When the removal of one surface atom as SiF4(g) on H-terminated Si(110) (one H per top Si atom) with 4.8 HF per nm² adsorbed (1.25 nm² slab cell) is calculated with r²SCAN+rVV10 (remark: not checked against measurements; a rebuilt layer, which a real surface needn't reach; an upper bound), the removal energy (at the easiest site found, with any ligands taken from the surface) is 2.23 eV.